Computed values

formula	space group	functional	remark	formation energy [eV/atom]
La2SeF2Cl2	R-3m	optB88-vdW	doubtful: it includes the strain energy of another functional's geometry	-3.24
rhombohedral TlSrSCl	R3m	RPA@r²SCAN	-	-1.85
tetragonal RuPt2Au	P4/mmm	PET-OMAD-S (machine-learned potential)	-	0.04
hexagonal TaReSi	P-62m	hybrid DFT (HSE06)	doubtful: it includes the strain energy of another functional's geometry	-0.59
ZrHfIr6	P4/mmm	DFT-PBEsol	-	-0.75
tetragonal Y2CuAl	P4/mmm	DFT (LDA)	-	-0.34
orthorhombic Rb3AuBr2	Immm	hybrid DFT (HSE06)	-	-1.35
cubic Ba3SiO5 (tribarium silicate)	P-43m	MACE-MPA-0+D3(BJ) (machine-learned potential)	-	-3.04
orthorhombic Hg4ZnSe2Te3	Imm2	PET-OMAD-S (machine-learned potential)	-	-0.22
rhombohedral Sc3C	R-3m	OFR2	-	-0.37
Ba2TiSnS6	Fm-3m	DFT (r2SCAN)	-	-1.52
tetragonal IrCuZn4	P4/mmm	PET-OMAD-S (machine-learned potential)	-	0.10